First-principles data

Q: What does LAK + Boltzmann transport with a constant mean free path give for TiOsP (space group P-62m, no. 189) (r2SCAN structure) (remark: not checked against measurements)?
A: The transverse ordinary magnetoresistance Δρ/ρ0 (three-axis mean, B × mean free path = 100 T·nm) is 2.3 %, the transverse ordinary magnetoresistance Δρ/ρ0 (three-axis mean, B × mean free path = 1000 T·nm) is 57 %, the ordinary (orbital) longitudinal magnetoresistance averaged over three axes at a field–mean-free-path product of 100 T nm is 1.1 % and the ordinary (orbital) longitudinal magnetoresistance averaged over three axes at a field–mean-free-path product of 1000 T nm is 25 %.